compound, symmetry, theory, result
monoclinic AgAu2Ga, P21/c, r2SCAN, ρλ along the worst axis 15.5 ×10⁻¹⁶ Ω m²
tetragonal CuNi9Sc2, P4/mmm, r2SCAN + SOC, mL(Cu) with spins along the c direction 0.007 μ_B; local orbital moment on Cu for spin quantisation along the a axis 0.004 μ_B
ScPd6Ag, P4/mmm, r2SCAN, shear modulus μ 48.3 GPa; elastic modulus 131 GPa; Poisson's ratio ν 0.36; volumetric mass density 10.5 g/cc; bulk modulus (K) 158 GPa; universal elastic anisotropy (AU) 1.8
Cs3MoBr6, P21/c, r2SCAN+U+rVV10, formation energy relative to the convex hull 43 meV/atom; volumetric mass density 4.08 g/cc
tetragonal GaMg2RhSr, P4/mmm, r2SCAN, number of electrons in occupied 4d states per Rh atom 8.8; occupied Rh 4d band center relative to the Fermi level -2.75 eV; number of electrons in occupied 4s states per Ga atom 1.5; occupied Ga 4s band center relative to the Fermi level -6.23 eV; number of electrons in occupied 4p states per Ga atom 2.9; occupied Ga 4p band center relative to the Fermi level -2.19 eV
Y2PdGe3, P6/mmm, r2SCAN, real part ε1 of the complex permittivity for 633 nm light 9.3; imaginary part of the dielectric constant at a wavelength of 633 nm 24
orthorhombic Ag5GaPd2, Pbam, r2SCAN, Fermi-level density of states 0.30 per eV per atom
triclinic CsKOSe2Si, P-1, r2SCAN+rVV10 shifted to the HSE06 gap, principal refractive index at 589 nm (41° from a) 1.84; refractive index at 589 nm at 47° to the c axis 1.89; refractive index at 589 nm in a direction 42° from the b axis 2.09
monoclinic Ba6Cl3P2Rh, C2/m, r2SCAN+rVV10, electron band mass 2.80 m0
orthorhombic Ag2AlSc3, Cmmm, r2SCAN, Fermi-level density of states 0.72 per eV per atom
rhombohedral La2PS, R-3m, r2SCAN+rVV10, Vzz(La) 0.63 ×10²¹ V/m²; asymmetry parameter of the electric field gradient at La 0.00; abs(CQ) for La 3.15 MHz; position of the highest-frequency peak in the lanthanum NQR spectrum 0.676 MHz; Vzz(P) 0.49 ×10²¹ V/m²; asymmetry parameter of the electric field gradient at P 0.00
orthorhombic Ge2MgNi, Cmcm, r2SCAN, Fermi-level density of states 0.31 per eV per atom
monoclinic BaRh4S8, C2/m, HSE06, theoretical band-gap energy 1.63 eV
orthorhombic Cl2FTi, Immm, r2SCAN+U+rVV10, hole density-of-states effective mass 8.2 m0; Nv at 300 K 5.9e+20 cm⁻³; energy separation to the next valence band of the same spin 1.73 eV
monoclinic As3S2Sc6Te, C2/m, r2SCAN, 11 component of the elastic stiffness tensor in Voigt notation 190 GPa; 12 component of the elastic stiffness tensor in Voigt notation 33.0 GPa; 13 component of the elastic stiffness tensor in Voigt notation 36.8 GPa; 22 component of the elastic stiffness tensor in Voigt notation 164 GPa; 23 component of the elastic stiffness tensor in Voigt notation 67.4 GPa; 33 component of the elastic stiffness tensor in Voigt notation 160 GPa
tetragonal AlFe6Si, P4/mmm, r2SCAN, interband ε2 averaged over 800–2500 nm 43
orthorhombic Te5Y, Cmcm, r2SCAN+rVV10, mean atomic volume 35.9 A^3/atom
L12 Fe3Ge, -, r2SCAN, 11 component of the elastic stiffness tensor in Voigt notation 224 GPa; 12 component of the elastic stiffness tensor in Voigt notation 143 GPa; 44 component of the elastic stiffness tensor in Voigt notation 112 GPa
orthorhombic Ba2CaN4W, Pmmn, r2SCAN, E(VB) − E(VB−1) 0.22 eV
orthorhombic Ba5OP2Se, Cmc21, r2SCAN+rVV10, bulk modulus divided by modulus of rigidity 1.88; longitudinal speed of sound 3.23 km/s; vt 1.81 km/s; vm 2.01 km/s; Debye temperature 189 K; κ_min 0.38 W/m·K
Sr6Cu(CN2)2N3, P21/c, r2SCAN, 11 component of the elastic stiffness tensor in Voigt notation 106 GPa; 12 component of the elastic stiffness tensor in Voigt notation 39.7 GPa; 13 component of the elastic stiffness tensor in Voigt notation 34.8 GPa; 22 component of the elastic stiffness tensor in Voigt notation 121 GPa; 23 component of the elastic stiffness tensor in Voigt notation 48.9 GPa; 33 component of the elastic stiffness tensor in Voigt notation 104 GPa
trigonal Br6CoHf, P-31c, r2SCAN+U+rVV10, electron effective mass in the ab plane 11 m0
tetragonal Fe4NiRh5, P4/mmm, r2SCAN, ρλ along the worst axis 23.6 ×10⁻¹⁶ Ω m²; transport spin polarization 70 %
tetragonal Cs3F7Sr2, I4/mmm, r2SCAN + SOC, energy separation of the spin-split valence bands 0.00 meV; valence-band spin-splitting coefficient α 0.00 eV Å; conduction-band spin splitting 0.00 meV; linear spin-splitting coefficient of the conduction band 0.00 eV Å